DFT results

HSE06 predicts that BaSrSn2N4 (I-4) (+0.5% uniaxial strain along [110]) has a calculated E_g^dir of 2.268 eV.
HSE06 predicts that CsTaO3 (R-3) has a theoretical density of 6.363 g/cc, an average nearest-neighbor distance of 2.147 Å, an a-axis length of 5.492 Å, a lattice parameter c of 21.69 Å and a mean bond length between the Cs site and its 6 nearest neighbours of 3.133 Å.
HSE06 predicts that Cu10InSn (C2/m) (-2.4% biaxial strain in the (010) plane) (remark: doubtful) has a density of states within about 0.4 eV of the Fermi energy of 0.212 states/eV per atom.
r2SCAN predicts that WNi2Ag (P4/mmm) has an intrinsic resistivity at 300 K of 11.3 μΩ-cm.
SevenNet-l3i5 (machine-learned potential) gives Nb3Cu2 (I4/mmm) a volume per atom of 16.0 Å³ per atom.
HSE06 predicts that Zr6AuGa (Pm-3) has a density of states within about 0.2 eV of the Fermi energy of 0.798 states/eV per atom.
r2SCAN+SOC predicts that Cs2ThAu2Se4 (C2/m) has a calculated E_g^dir of 1.619 eV.
r2SCAN predicts that Ni2SnO4 (Fd-3m) (remark: not the ground state; without LO-TO splitting) has a highest Γ-point phonon frequency of 678 cm-1.
N12 gives LiAgIn2Se3Te (P1) a conduction-band effective mass of 0.12 m₀.
PET-OMat-S (machine-learned potential) predicts that SnGeSe4 (C2) (-1% uniaxial strain along [100]) (remark: without LO-TO splitting) has a highest Γ-point phonon frequency of 269 cm-1.
SevenNet-l3i5 (machine-learned potential) predicts that Al7P4As3 (R3) has a Θ_D (elastic) of 423.2 K.
r2SCAN predicts that SrRuP (P4/nmm) (remark: without LO-TO splitting) has a highest Γ-point phonon frequency of 366 cm-1.
rVV10 predicts that α-SnSe (+1.6% uniaxial strain along [100]) (remark: without LO-TO splitting) has a highest Γ-point phonon frequency of 170 cm-1.
SOGGA predicts that AgInSeS (I2_12_12_1) has a highest phonon frequency at q = 0 for the cell used in the calculation of 303.3 cm-1 and a mixing enthalpy with respect to I-42d AgInSe2 and I-42d AgInS2 of 2.704 meV/atom.
HSE06 predicts that ReRh2 (Cmcm) (+2% biaxial strain in the (010) plane) has a density of states within about 0.2 eV of the Fermi energy of 0.480 states/eV per atom, a total energy per atom referenced to zero strain of 23.14 meV/atom and a mean in-plane stress (negative in compression) of 13.07 GPa.
PBEsol predicts that Ce2Zn2Al4SiGe (Amm2) has a volume per atom of 18.3 Å³ per atom.